{"formula": "h-BN", "case": "oxygen–oxygen defect pair (ON–ON), at the measured lattice, charge 0, atom: B with 1 O at 1.36 Å, 1 N at 1.51 Å and 1 B at 1.70 Å, 1.4 Å from the defect", "xc": "HSE06 ΔSCF on r²SCAN geometries", "remark": "such values missed their lab check, which had only other elements", "change in boron 1s binding energy from its perfect-crystal value [eV]": 0.24}
{"formula": "alpha-BeO", "case": "boron–fluorine defect pair (BBe–FO), charge -2, atom: B with 1 O at 1.46 Å and 4 Be at 1.90 to 2.02 Å, part of the defect", "xc": "r²SCAN ΔSCF", "remark": "such values missed their lab check, which had only other elements", "ΔE_B(B 1s) relative to B_Be (q = +1) [eV]": -7.56, "initial-state component of the B 1s XPS chemical shift, referenced to boron substituting for beryllium in the +1 charge state [eV]": -6.51, "final-state screening term in ΔE_B(B 1s) relative to B_Be(q = +1) [eV]": -1.05}
{"formula": "4H-SiC", "case": "boron–sulfur defect pair (BSi–SC), 4H polytype, charge +1, on the Si site with 4 C at 1.88 to 1.89 Å and the C site with 4 Si at 1.88 to 1.90 Å, atom: B with 3 C at 1.69 Å and 1 S at 2.07 Å, part of the defect", "xc": "r²SCAN ΔSCF", "remark": "such values missed their lab check, which had only other elements", "ΔE_B(B 1s) relative to B_Si (q = -1) [eV]": 1.42, "initial-state component of the B 1s XPS chemical shift, referenced to boron substituting for silicon in the -1 charge state [eV]": 1.25, "final-state screening term in ΔE_B(B 1s) relative to B_Si(q = -1) [eV]": 0.17}
{"formula": "NH-terminated TiN(111) (1 ML of NH on the sites of the next N layer)", "case": "B atom (bonded to 3 F, and to N of the surface) of intact adsorbed BF3, adsorbed at an areal density of 1.08/nm²", "xc": "RPBE ΔSCF on r²SCAN+rVV10 geometries", "remark": "not checked against measurements; an idealized termination", "B 1s BE shift from B with 3 bonded F neighbors in BF3 vapor (WF of the adsorbate-free surface added) [eV]": -7.08}
{"formula": "Si0.5Ge0.5(100) with all dimers as OH–Si–Ge–H, alternating in orientation along the row", "case": "B atom (bonded to 3 F, and to O of the surface) of intact adsorbed BF3, adsorbed at an areal density of 0.82/nm²", "xc": "HSE06 ΔSCF on r²SCAN+rVV10 geometries", "remark": "not checked against measurements; one random arrangement of the alloy", "B 1s chemical shift referenced to the boron atom bonded to 3 F in the free BF3 molecule [eV]": -3.79}
{"formula": "bare monoclinic HfO2(001)", "case": "B atom (bonded to 4 H and B; 1.5 Å above the adsorbate-free surface's top heavy atom) of intact adsorbed B2H6, coverage 0.95 per nm²", "xc": "HSE06 ΔSCF on r²SCAN+rVV10 geometries", "remark": "not checked against measurements; the surface is metastable, as it has a lower form; at best metastable, as a reacted form is lower; a bond of the surface opens", "B 1s binding energy shift relative to B bonded to 4 H and B in gas-phase B2H6 [eV]": 0.08}
{"formula": "Al1 N1", "case": "boron–hafnium defect pair (BAl–HfAl), charge -1, atom: B with 3 N at 1.66 to 1.67 Å, 1 Al at 2.32 Å and 1 Hf at 2.35 Å, part of the defect", "xc": "HSE06 ΔSCF on r²SCAN geometries", "remark": "such values missed their lab check, which had only other elements; the ground state's spin is unsure", "ΔE_B(B 1s) relative to B_Al (q = 0) [eV]": -2.82}
{"formula": "clean monoclinic ZrO2(-111) surface", "case": "B atom (bonded to 3 Cl, and to O of the surface) of intact adsorbed BCl3, adsorbed at an areal density of 0.75/nm²", "xc": "HSE06 ΔSCF on r²SCAN+rVV10 geometries", "remark": "not checked against measurements", "B 1s chemical shift referenced to the boron atom bonded to 3 Cl in the free BCl3 molecule [eV]": -2.35}